r2SCAN predicts that Mg substituting for Zn in Y4CuZn2Ga [R-3m] (1 in 8) has an electronic density of states near the Fermi level (within about 0.4 eV) of 0.739 states/eV per atom. r2SCAN+D3(BJ)-ATM predicts that V_{Zr}⁰ (site 3 of 3) in Zr3Nb4N7 [Cm, #8] (cell size N_atoms = 42) has an electronic density of states near the Fermi level (within about 0.4 eV) of 0.244 states/eV per atom. r2SCAN predicts that the CaMg5Ga2(100) surface [Immm, #71] (thickness t = 10.1 Å) has an average distance from each atom to its closest neighbor of 2.786 Å, a slab thickness between the outermost nuclei of 8.294 Å and a shortest interatomic contact of 2.707 Å. r2SCAN predicts that Nb6SnGeC2 [Amm2] has a volume of 15.5 Å^3/atom. rev-vdW-DF2 gives an atomically thin sheet of Hf2SnS4Se2 [Cm, #8] (1-layer) a calculated minimum direct band gap of 1.337 eV. PBEsol gives the Sc6Zr2O(100) surface [C2/m, #12] (thickness t = 5.8 Å) a surface formation energy of 1.47 J/m2. HSE06 predicts that the Ag7Cu(100) surface [Cmmm, #65] (thickness t = 15.5 Å) (remark: doubtful: it includes the strain energy of another functional's geometry) has a surface formation energy of 0.92 J/m2. r2SCAN predicts that Pb5ZnS5Te [Cm, #8] has a unit-cell parameter a of 24.24 Å, a b lattice parameter of 4.223 Å and a cell parameter along the c axis of 6.800 Å.